We ran r2SCAN meta-GGA on CrAlO3 (R3c, rhombohedral) and found that its average volume per atom is 9.1 Å3/atom.
When ScNiAs (P-62m) is calculated with r2SCAN meta-GGA, the formation energy of the most stable exchange antisite pair is 2.61 eV.
When Al4In8SbAs11 (Cm, monoclinic) is calculated with r2SCAN+rVV10, the crystal density is 5.12 g/cm^3 and the cohesion energy is 3.44 eV per atom.
When NdTiSbO6 (P-1) is calculated with r2SCAN meta-GGA, the K_0 is 130 GPa.
We ran HSE06 hybrid DFT on Bi2CaS4 (R-3m, rhombohedral) and found that its calculated energy band gap is 2.22 eV.
We ran r2SCAN meta-GGA on Co7Ti4Si4 (R3m, rhombohedral) (remark: another defect is cheaper) and found that its formation energy of the most stable exchange antisite pair is 2.51 eV.
We ran r2SCAN meta-GGA on the (0001) surface of TmAg3Cl6 (R-3) (remark: 4f levels left out) and found that its E_vac − E_VBM is 7.13 eV.
When the (111) surface of cuprite (cuprous oxide) (on: cation) is calculated with r2SCAN meta-GGA, the E_ads(CO) on a metal or metalloid ion is -1.60 eV, the E_ads(H2O) on a metal or metalloid ion is -1.02 eV and the adsorption energy difference (CO minus H2O) at a metal or metalloid cation site is -0.58 eV.
We ran r2SCAN+rVV10 on Y2La3BaSb2Te4 (P4/mmm, tetragonal) and found that its magnetic moment is 0.00 μB per atom.
We ran r2SCAN+rVV10 on Pd2RbSb2 (C2/m, monoclinic) and found that its magnetic moment is 0.00 μB per atom.
When InScSe2 (P63/mmc, hexagonal) is calculated with r2SCAN meta-GGA, the shear modulus G is 27 GPa and the Young's modulus E is 67 GPa.
When the (10-10) surface of LiPtBi (P63/mmc) is calculated with r2SCAN+rVV10, the E_vac − E_F is 3.26 eV.
We ran r2SCAN meta-GGA on Zr3La2K2O10 (P21/c, monoclinic) and found that its surface energy weighted by Wulff facet area fractions is 0.56 J/m^2, its area fraction of the dominant facet family in the Wulff shape is 65 %, its flatness of the equilibrium crystal shape is 3.57, its sphericity of the equilibrium crystal shape is 0.68 and its formation energy E_f of 5 nm NPs is -3.323 eV per atom.
When the (102) surface of Zn2CuBS4 (I-42m, tetragonal) (slab: large) is calculated with the study of adsorption in HSE06 (starting from r2SCAN's structures), the HSE06 adsorption energy of CO is -0.56 eV.
We ran r2SCAN meta-GGA on the (111) surface of gamma′-PtFe3N and found that its specific surface energy is 1.99 J/m^2.
We ran r2SCAN+rVV10 on La4YON4 (I4/m) and found that its K_0 is 139 GPa.
We ran r2SCAN meta-GGA on the (010) surface of La4Ba3Ge13 (Cmcm, orthorhombic) and found that its E_vac − E_F is 1.75 eV.
When Hg4Pt3Pd (P4/mmm, tetragonal) is calculated with GGA-PBEsol, the shear modulus G is 44 GPa and the Young's modulus E is 122 GPa.
We ran r2SCAN+rVV10 on Bi5Ti3LaNa (C2/m, monoclinic) and found that its surface energy weighted by Wulff facet area fractions is 0.51 J/m^2, its area fraction of the dominant facet family in the Wulff shape is 60 %, its flatness of the equilibrium crystal shape is 2.77, its elongation ratio of the Wulff shape is 1.06, its sphericity of the equilibrium crystal shape is 0.75 and its formation energy E_f of 5 nm NPs is -0.383 eV per atom.
When the (11-20) surface of YHf2 (P6/mmm) is calculated with r2SCAN meta-GGA, the specific surface energy is 1.70 J/m^2.
We ran r2SCAN+U on Cu3Ba4O6F2 (I4/mmm, tetragonal) and found that its maximum magnetic moment on an individual atom is 0.59 μ_B and its spontaneous magnetization is 0.00 T.
When Hg2GeTe2Se2 (C2) is calculated with r2SCAN+rVV10, the average volume per atom is 29.6 Å3/atom.
We ran r2SCAN meta-GGA on the (20-1) surface of m-Nb12O29 and found that its specific surface energy is 0.79 J/m^2.
When Ba2Ge5Si3O18 (P-6, hexagonal) is calculated with HSE06 hybrid DFT, the calculated energy band gap is 5.35 eV.